First-principles data

crystal  system  theory  shortest O–Ti distance between the molecule and the surface (O in the molecule, Ti in the surface) [Å]  shortest C–Ti distance between the molecule and the surface (C in the molecule, Ti in the surface) [Å]  vertical distance of the precursor's Ru above the undisturbed layer's highest heavy atom [Å]  total Bader charge of the adsorbed molecule [e]
bare TiN(100) surface  tricarbonyl(trimethylenemethane)ruthenium adsorbed on a full inhibitor layer of benzaldehyde (bound by benzaldehyde → benzaldehyde*; 2.2 per nm²), 1.78 nm² cell  r2SCAN+rVV10  2.11  2.18  -0.6  -1.18